Calculated properties

Ga2La5Sb2 (Cmce) was studied in DFT (r2SCAN), where its shear modulus μ equals 20 GPa and its elastic modulus (E) equals 52 GPa. Within ensemble Monte Carlo (on r2SCAN's valleys corrected by HSE06), delafossite InCuO2 (R-3m) (bands: hse06, direction: fastest, kelvin: 300, field: 100, length: 50) (remark: still rising where the simulation ends) is found to have an electron peak velocity v_peak of 1.72 10⁷ cm/s. Pb2Na2S3 (R-3m) was studied in r2SCAN+rVV10, where its mean atomic volume equals 24.6 Å³ per atom. Within DFT (r2SCAN), TaRh2 (Pnma) is found to have a r²SCAN adsorption energy of H2O of -1.13 eV, a r²SCAN adsorption energy of NH3 of -1.56 eV and a H2O adsorption energy minus NH3 adsorption energy with the r2SCAN meta-GGA functional of 0.427 eV. Within DFT (r2SCAN), InGd3 (Pm-3m) is found to have a volumetric mass density of 8.33 g/cm^3, an energy relative to competing phases of -17 meV per atom, a cohesive energy of 3.99 eV/atom and a N(EF) of 0.74 per eV per atom. Ta6S (P-1) was studied in the RPA on formation and cohesion (on r2SCAN's orbitals), where its formation energy in the random phase approximation equals -0.30 eV/atom and its cohesive energy E_coh from ACFDT-RPA equals 7.61 eV/atom. Ga3MgAs3Te (R3m) was studied in r2SCAN+rVV10, where its volumetric mass density equals 4.87 g/cm^3, its energy relative to competing phases equals 128 meV per atom and its cohesive energy equals 3.28 eV/atom. Within hybrid DFT (HSE06), InAsS (P21/m) is found to have a calculated band gap Eg of 0.00 eV. The (110) surface of Zr5Se4 (I4/m) was studied in DFT (r2SCAN), where its workfunction equals 3.42 eV. Within r2SCAN+D4, CdC4N2H14Cl4 (P21/c) is found to have a volumetric mass density of 2.12 g/cm^3 and an energy relative to competing phases of 50 meV per atom. Within RPA, on RPBE's structures, Ni2ScSi2(1 1 2) (I4/mmm) (sites: 2) is found to have a RPA adsorption energy of CO of -1.27 eV. Sn2NaSe3 (Immm) was studied in r2SCAN+rVV10, where its calculated band gap Eg equals 0.00 eV.